Simulation summary

At the PBEsol level, S3 Se1 Zn4 (space group #115) shows a static εr of 9.4.
According to PET-OMAD-S (machine-learned potential), Al2 In1 N1 P2 (space group #119) ([100], [001] shear strain component = +1.5%) has an average lattice thermal conductivity at 300 K of 12.35 W/mK, an in-plane (⊥ c) lattice thermal conductivity at 300 K of 15.58 W/mK and an average lattice thermal conductivity of the isotopically pure crystal at 300 K of 12.37 W/mK.
According to PBEsol, Mo2VSi6 (space group C222) has a θD from elastic constants of 740.4 K.
At the LDA level, Ag2PtPd (space group P4/mmm) shows a DOS near EF (about ±0.2 eV) of 0.584 states/eV per atom and a Fermi velocity averaged over the Fermi surface of 5.764 10⁵ m/s.
According to mBJ, CsK3AuCl3 (cesium potassium gold chloride) (space group #221) (-1.5% (111) biaxial strain) has a theoretical minimum direct band gap of 4.569 eV.
According to HSE06, LuC8 (lutetium carbide) (space group #191) (remark: doubtful: it includes the strain energy of another functional's geometry) has a formation enthalpy of 0.03 eV per atom.
At the PBEsol level, zircon-type YAsO4 shows a stiffness matrix element C44 of 62.08 GPa, a maximum zone-centre phonon frequency ω_max of the modelled cell of 863.0 cm⁻¹, a Voigt-Reuss-Hill Poisson ratio ν_VRH of 0.318, a longitudinal wave speed cL in a polycrystal of 6.637 km/s, a transverse wave speed cT in a polycrystalline solid of 3.430 km/s and a θD from elastic constants of 485.0 K.
At the r2SCAN level, Al1 Ga1 In2 N3 Sb1 (space group #8) shows a formation enthalpy of -0.17 eV per atom.